| Compound | Case | Theory | Remark | Result |
|---|---|---|---|---|
| TiO<sub>2</sub>:La (rutile, 2 La_Ti + 1 V_O in 8 f.u.) | lowest arrangement found, (101) film clamped to the lattice of MoO2, space group P1, the ideal rutile cell's axes, single domain at 0 K and fixed strain | DFT (PBEsol) | the same calculation in r2SCAN+rVV10 missed its lab check; the rutile cell is probably only metastable; the rutile cell is partly reconstructed; for one orientation of the dopants; undoped rutile TiO2 comes out much too soft | isotropic average of the static dielectric tensor 24.2; static k value in the film thickness direction 32.2; a-axis static dielectric constant 22.5; static permittivity in the b direction 21.0; static dielectric constant along c 29.1 |
| gas-phase dissociation SnMe2(NH2)2 → SnMe(NH2)2 + CH3 | - | r2SCAN-D4//ωB97X-D3(BJ) | not checked against measurements | BDE at 0 K 2.48 eV |